First-principles data

TlPuSbO₆ (No. 8)
functional: r²SCAN
formation energy from the elements: -1.9 eV atom⁻¹

CaPt2AlSn (P4/nmm)
functional: r²SCAN
formation energy from the elements: -0.9 eV atom⁻¹

RuCuZn₆ (No. 65)
functional: r²SCAN
formation energy from the elements: -0.1 eV atom⁻¹

ZrTi₂Ni₃PdAs₄ (No. 6)
functional: r²SCAN
formation energy from the elements: -0.8 eV atom⁻¹

CsKPbCl₄ (No. 107)
functional: r2SCAN+rVV10
formation energy from the elements: -1.9 eV atom⁻¹

ScPdAgZn (No. 216)
functional: r²SCAN
formation energy from the elements: -0.5 eV atom⁻¹

Ca₂InGa₂ (No. 12)
functional: r²SCAN
formation energy from the elements: -0.5 eV atom⁻¹

C₁₄H₁₆N₂O (No. 2)
functional: r2SCAN+rVV10
formation energy from the elements: -0.1 eV atom⁻¹

SrIrIn₅ (No. 123)
functional: r²SCAN
formation energy from the elements: -0.4 eV atom⁻¹

C₁₆H₁₀Br₂F₄N₆O₂ (No. 2)
functional: r2SCAN+rVV10
formation energy from the elements: -0.3 eV atom⁻¹

K₃BS₃ (No. 14)
functional: r2SCAN+rVV10
formation energy from the elements: -1.2 eV atom⁻¹

Ti₂TaZn₂ (No. 139)
functional: r²SCAN
formation energy from the elements: -0.1 eV atom⁻¹

LiFeV(P₂O₇)₂ (No. 1)
functional: r2SCAN+U
formation energy from the elements: -2.4 eV atom⁻¹

Ba₃SrAg (No. 8)
functional: r²SCAN
formation energy from the elements: -0.1 eV atom⁻¹

Sc₂Pd₃Sn₂ (No. 160)
functional: r²SCAN
formation energy from the elements: -0.9 eV atom⁻¹

Rh₂Se₃ (No. 163)
functional: r²SCAN
formation energy from the elements: -0.5 eV atom⁻¹